{"compound": "Hf5Se4", "space_group": "I4/m", "system": "(110) surface, 14.6 Å film", "method": "r2SCAN", "density of states within about 0.2 eV of the Fermi energy [states/eV per atom]": 0.469}
{"compound": "Ru₃MoV₂", "space_group": "P4/mmm, No. 123", "system": "neutral antisite vanadium on the ruthenium sublattice (14-fold site), pure-element reservoirs, 24-atom supercell", "method": "r²SCAN+SOC", "ΔEf [eV]": -0.6}